According to DD-PBE0 on HSE06 geometries, an O–O defect pair (O_C–O_C) in 4H-silicon carbide (P6_3mc) (4H polytype, charge +1, spin 1/2, on the hexagonal site of C and the hexagonal site of C, about C1 symmetry, nucleus: C with 4 Si at 1.87 to 1.89 Å, 1.87 Å from the atom with the most spin) (remark: this charge is never the stable one) has a carbon-13 contact hyperfine coupling of 33.4 MHz, a ¹³C anisotropic hyperfine parameter b (A∥ = a + 2b) of 5.57 MHz and a Voronoi spin population of the atom of 0.065 electrons.